Calculations on the reaction Ru(tmm)(CO)3 → Ru(tmm)(CO)2* + CO (Ru(tmm)(CO)3 = tricarbonyl(trimethylenemethane)ruthenium) at a full inhibitor layer of tris(dimethylamino)(methyl)silane (bound by SiMe(NMe2)3 + H* → SiC5H15N2* + C2H7N; 0.7 per nm²) on SiOCH model surface of methylated a-SiO2 (2.8 Si-CH3/nm², 1.4 OH/nm²) (at a gas pressure of 10 Pa, in a 1.45 nm² simulation cell) with transition-state theory on HSE06-D3(BJ)//r2SCAN+rVV10 (remark: not checked against measurements; one patch of a glass that a learned potential made; the slab may have a lower form; with estimated vibrations) yield a Arrhenius activation energy of the reaction from the adsorbed state (250 °C) of 1.92 eV, a log10 of the rate constant of the reaction from the adsorbed state in s⁻¹ (250 °C) of -5.4, a log10 of the reverse rate constant in s⁻¹ (250 °C) of 10.2, a Arrhenius activation energy of desorption of the gaseous product (250 °C) of 0.24 eV, a log10 of the rate constant of desorption of the gaseous product in s⁻¹ (250 °C) of 11.6 and a log10 of the reaction probability per collision (250 °C) of -18.0.
With transition-state theory on rev-vdW-DF2//r2SCAN+rVV10, we obtain for the reaction C5HF6O2* + H2 → Hhfac + H* at a full inhibitor layer of hexafluoroacetylacetone (enol) (bound by Hhfac + NH2* → C5HO2F6* + NH3; 1.7 per nm²) on non-crystalline Si3N4 with 4.3 surface NH2 and 4.3 surface NH per square nanometer (at a gas pressure of 10 Pa, in a 1.16 nm² simulation cell) (remark: r2SCAN+rVV10 missed its lab check on layers' densities and losses; its edge-sharing tetrahedra may be unusually reactive; one patch of a glass that a learned potential made; the slab has a lower form) a Arrhenius activation energy of the reaction from the adsorbed state (250 °C) of 1.93 eV, a log10 of the rate constant of the reaction from the adsorbed state in s⁻¹ (250 °C) of -9.7, a log10 of the reverse rate constant in s⁻¹ (250 °C) of -0.5, a Arrhenius activation energy of desorption of the gaseous product (250 °C) of 0.47 eV, a log10 of the rate constant of desorption of the gaseous product in s⁻¹ (250 °C) of 13.0 and a log10 of the reaction probability per collision (250 °C) of -22.0.